Computed values

| formula | symmetry | theory | result |
|---|---|---|---|
| CaLaNi2Pt6B2 | Cmmm | r2SCAN | mean Bader basin volume (Ca) 12.1 Å³; mean Bader basin volume (La) 20.8 Å³; mean Bader basin volume (Ni) 12.6 Å³; mean Bader basin volume (Pt) 19.2 Å³; mean Bader basin volume (B) 6.4 Å³ |
| tetragonal ZrTi3As2 | I4mm, #107 | r2SCAN | mean Bader basin volume (Zr) 15.5 Å³; mean Bader basin volume (Ti) 12.6 Å³; mean Bader basin volume (As) 24.0 Å³ |
| rhombohedral CsRb2Ag3Sb2 | R-3m, #166 | r2SCAN+rVV10 | mean Bader basin volume (Cs) 40.5 Å³; mean Bader basin volume (Rb) 28.4 Å³; mean Bader basin volume (Ag) 28.2 Å³; mean Bader basin volume (Sb) 43.6 Å³ |
| orthorhombic BaBeTh2N4 | Cmcm, #63 | r2SCAN | mean Bader basin volume (Ba) 24.6 Å³; mean Bader basin volume (Be) 2.0 Å³; mean Bader basin volume (Th) 19.1 Å³; mean Bader basin volume (N) 17.1 Å³ |
| cubic TlTe2O6 | Fd-3m, #227 | r2SCAN | mean Bader basin volume (Tl) 33.5 Å³; mean Bader basin volume (Te) 9.5 Å³; mean Bader basin volume (O) 14.7 Å³ |
| SrSnSe2 | Pmc21 | r2SCAN+rVV10 | mean Bader basin volume (Sr) 19.0 Å³; mean Bader basin volume (Sn) 25.1 Å³; mean Bader basin volume (Se) 33.6 Å³ |
| hexagonal HfIrGe | P-62m, #189 | r2SCAN | mean Bader basin volume (Hf) 13.3 Å³; mean Bader basin volume (Ir) 20.4 Å³; mean Bader basin volume (Ge) 15.4 Å³ |
| trigonal ZnSiTeO6 | P-31c, #163 | r2SCAN | mean Bader basin volume (Zn) 9.2 Å³; mean Bader basin volume (Si) 2.5 Å³; mean Bader basin volume (Te) 8.4 Å³; mean Bader basin volume (O) 12.0 Å³ |
| Ba2RhCu | P63/mmc | r2SCAN+rVV10 | mean Bader basin volume (Ba) 45.0 Å³; mean Bader basin volume (Rh) 28.0 Å³; mean Bader basin volume (Cu) 19.7 Å³ |
| orthorhombic PtAu5Zn6 | Immm, #71 | r2SCAN | mean Bader basin volume (Pt) 19.8 Å³; mean Bader basin volume (Au) 19.7 Å³; mean Bader basin volume (Zn) 11.1 Å³ |
| Tl3AcOs2O9 | P-3m1 | r2SCAN | mean Bader basin volume (Tl) 23.7 Å³; mean Bader basin volume (Ac) 20.8 Å³; mean Bader basin volume (Os) 10.1 Å³; mean Bader basin volume (O) 12.4 Å³ |
| orthorhombic CsEuZnTe3 | Cmcm, #63 | r2SCAN+rVV10 | mean Bader basin volume (Cs) 39.3 Å³; mean Bader basin volume (Eu) 20.0 Å³; mean Bader basin volume (Zn) 16.9 Å³; mean Bader basin volume (Te) 48.3 Å³ |
| Rb2AuNpO6 | I4/mmm | r2SCAN | mean Bader basin volume (Rb) 23.8 Å³; mean Bader basin volume (Au) 18.1 Å³; mean Bader basin volume (Np) 13.1 Å³; mean Bader basin volume (O) 14.4 Å³ |
| rhombohedral Li4CuAt5 | R3m, #160 | r2SCAN+rVV10 | mean Bader basin volume (Li) 4.2 Å³; mean Bader basin volume (Cu) 19.1 Å³; mean Bader basin volume (At) 60.3 Å³ |
| cubic YCo4Al | F-43m, #216 | r2SCAN | mean Bader basin volume (Y) 13.4 Å³; mean Bader basin volume (Co) 14.3 Å³; mean Bader basin volume (Al) 12.8 Å³ |
| cubic CoBe4Ga | F-43m, #216 | r2SCAN | mean Bader basin volume (Co) 15.5 Å³; mean Bader basin volume (Be) 2.4 Å³; mean Bader basin volume (Ga) 13.5 Å³ |